Computed values

Q: What does DFT (r2SCAN) give for an O atom (bonded to 1 In, 1 Ga and 1 Zn; 2.77 Å from the defect) at an O vacancy holding one H (charge -1; as H on metal; the missing O was bonded to 3 In and 1 Zn; nearest metals Zn at 1.6 Å, In at 1.9 Å, In at 2.4 Å, In at 2.4 Å and Ga at 3.5 Å) in glassy InGaZnO4 (remark: not checked against measurements; a learned potential made the glass; metals trap two of the electrons, and in HSE06 such forms are almost never as stable as charge +1; without the cell's charged background, about 0.2 eV higher per unit of positive charge; with the core hole its sign may differ)?
A: The initial-state O 1s binding-energy shift (relative to its element's mean in the defect-free film) is 0.02 eV and the initial-state O 1s binding-energy shift (relative to the same atom without the defect) is 0.10 eV.